Compound & Symmetry & System & Method & Result \\
\hline
monoclinic nickel tungsten oxide (NiWO4) & P2_1/c, no. 14 & (010) surface, 9.3 Å film & DFT (PBEsol) & surface energy σ 0.73 J/m2 \\
monoclinic In6P2As3Sb & P2/m, no. 10 & neutral vacant arsenic site (Va_As) (site 1 of 2), 24-atom cell & r²SCAN-L & average DOS within approximately ±0.4 eV of the Fermi level 0.382 states/eV per atom \\